(110)-oriented ScTaFe surface [#69], slab thickness = 4.5 Å by PBE (remark: doubtful) → DOS near EF (about ±0.2 eV) 1.120 states/eV per atom
Be2SiGeAs4 [I-4] by PBE (remark: doubtful) → static dielectric constant 13.1